DFT results

We ran PBEsol on r2SCAN geometries on interstitial Ag in TaN [P-6m2] (remark: not checked against measurements; a lower, disordered structure isn't counted; it pushes an atom of N off its site) and found that its heat of solution of Ag from bulk silver is 14.14 eV.